DFT results

Task: estimate the r2SCAN+SOC result for Lu substituting for Nb in δ′-NbN (space group P63/mmc) (1 in 18).
Answer: density of states within about 0.4 eV of the Fermi energy 0.258 states/eV per atom

Task: estimate the PBEsol result for a Sc dopant on an Y site (ScY) in AgYMg2 (space group Cmcm, No. 63) (1 in 8).
Answer: substitutional energy 0.45 eV

Q: What does SCAN give for a neutral Sc vacancy in thortveitite (Sc2Si2O7) (space group C2/m) (33-atom cell, from the pure elements) (remark: doubtful: it includes the strain energy of another functional's geometry)?
A: The ΔE_f is 15.04 eV.

Q: What does vdW-DF-cx give for a neutral Nb vacancy (9-fold site) in Nb3Te2 (space group I4/mmm) (25-atom cell)?
A: The density of states within about 0.4 eV of the Fermi energy is 0.635 states/eV per atom.